formula & space group & functional & remark & E_form [eV atom⁻¹] & measured \\
\hline
SrZnOTe & Cmc21 & r²SCAN+rVV10 & doubtful: it includes the strain energy of another functional's geometry & -1.80 & - \\
LaPdAuAg intermetallic & R3m & DFT-r2SCAN & - & -0.62 & - \\
ordered NbPtS3Te0.5Se0.5 & Cm & rVV10 & - & -0.64 & - \\
HfSn2S3Se3 & R3 & r²SCAN+D3(BJ) & - & -0.86 & - \\
Ca5Pd4Ag intermetallic & P4/mmm & PET-OMAD-S (machine-learned potential) & - & -0.56 & - \\
LiTlHgTe2 & C2/m & PET-OMAD-S (machine-learned potential) & - & -0.42 & - \\
TiNb2Mn3 intermetallic & P4/mmm & DFT-r2SCAN & doubtful: it includes the strain energy of another functional's geometry & -0.03 & - \\
CoRu5Ni6Cu3 intermetallic & P31m & DFT-HSE06 & doubtful & 0.06 & - \\
PdCu5Ag3 intermetallic & Imm2 & MACE-MPA-0 (machine-learned potential) & - & 0.04 & - \\
HgGeSe & P3m1 & DFT-r2SCAN & doubtful: it includes the strain energy of another functional's geometry & -0.05 & - \\
Mn4AlGa3Ge4 & I4mm & DFT-PBEsol & - & -0.17 & - \\
SnSi2GeSe8 & C2 & BEEF-vdW & - & -0.36 & - \\
MnCo5Ga4 intermetallic & P4/mmm & DFT-r2SCAN & doubtful & -0.21 & - \\
InSbO3 & R-3 & HSE06+D3(BJ) & doubtful: it includes the strain energy of another functional's geometry & -1.48 & - \\
Ag2CdSiS3Se & Cm & WC & doubtful: it includes the strain energy of another functional's geometry & -0.41 & - \\
calcium zinc ruthenium oxide (Ca7ZnRu2O12) & R32 & DFT-r2SCAN & - & -2.55 & - \\
ordered Hg0.25Zn0.75S0.75Se0.25 & P3m1 & r²SCAN+D3(BJ)-ATM & - & -0.77 & - \\
YPtSn intermetallic & P-62m & r²SCAN+SOC & doubtful: it includes the strain energy of another functional's geometry & -1.18 & - \\
TiRu3Al2 intermetallic & Cmmm & r²SCAN-L & doubtful: it includes the strain energy of another functional's geometry & -0.75 & - \\
calcium tin oxide (Ca3Sn2O7) & Cmc21 & DFT-r2SCAN & - & -2.64 & - \\
Cr2Al3 intermetallic & P4132 & PET-OMat-S (machine-learned potential) & - & -0.14 & Cr0.4Al0.6 (alloy): formation enthalpy = -3.6 kcal/mol \\
BaMgAuAg intermetallic & R3m & DFT-HSE06 & doubtful: it includes the strain energy of another functional's geometry & -0.45 & - \\
strontium aluminum gallium sulfide (SrAlGaS4) & I222 & DFT-r2SCAN & - & -1.52 & - \\
NbSn2Se2S4 & C2/m & r²SCAN-L & doubtful: it includes the strain energy of another functional's geometry & -0.62 & - \\